{"compound": "Ge:Ti (Fd-3m, [Ti] = 3.4×10²⁰ cm⁻³, 0.781% of Ge sites)", "system": "periodic dopants in charge state q = 0, undoped lattice parameters from r2SCAN, w/o SOC, CB edge taken as Ec(L)", "method": "r²SCAN", "remark": "not checked against measurements", "position of the Γ conduction-band minimum relative to Ec before doping [eV]": -0.062, "change in Γ-valley energy upon doping, measured from the conduction band edge [eV]": 0.006, "energy above the CBM of the electron valley 0.81 of the way from the zone center to X, without doping [eV]": 0.346, "shift in CB valley position relative to EC after doping, at 0.81 of the distance from the zone center to X [eV]": 0.010}
{"compound": "P-4m2 phase of GaAlAs2 with zinc substituted for 6.25% of its aluminum atoms (6.8×10²⁰ dopants per cm³)", "system": "ordered alloy, neutral dopants in a periodic supercell, undoped r2SCAN lattice parameters, without SOC", "method": "LAK on r²SCAN geometries", "remark": "not checked against measurements", "position of the Γ conduction-band minimum relative to Ec before doping [eV]": 0.143, "change in Γ-valley energy upon doping, measured from the conduction band edge [eV]": -0.004, "EC at 0.94 of ΓM minus E_CBM (undoped host) [eV]": 0.248, "change on doping in the energy of the conduction valley at 0.94 of the way from Γ to M relative to the band edge [eV]": 0.023}
{"compound": "P-4m2 phase of GaAlAs2 with beryllium substituted for 6.25% of its gallium atoms (6.8×10²⁰ dopants per cm³)", "system": "ordered alloy, neutral dopants in a periodic supercell, undoped r2SCAN lattice parameters, without SOC", "method": "TASK on r²SCAN geometries", "remark": "not checked against measurements", "position of the Γ conduction-band minimum relative to Ec before doping [eV]": 0.160, "change in Γ-valley energy upon doping, measured from the conduction band edge [eV]": 0.004, "EC at 0.94 of ΓM minus E_CBM (undoped host) [eV]": 0.352, "change on doping in the energy of the conduction valley at 0.94 of the way from Γ to M relative to the band edge [eV]": -0.007}
{"compound": "1.4×10²¹ cm⁻³ Se-doped GaAlAs2 (P-4m2 host, As-site dopant fraction 6.25%)", "system": "ordered alloy, neutral dopants in a periodic supercell, undoped r2SCAN lattice parameters, without SOC", "method": "HSE06 on r²SCAN geometries", "remark": "not checked against measurements", "position of the Γ conduction-band minimum relative to Ec before doping [eV]": 0.049, "change in Γ-valley energy upon doping, measured from the conduction band edge [eV]": -0.084, "EC at 0.94 of ΓM minus E_CBM (undoped host) [eV]": 0.254, "change on doping in the energy of the conduction valley at 0.94 of the way from Γ to M relative to the band edge [eV]": 0.023}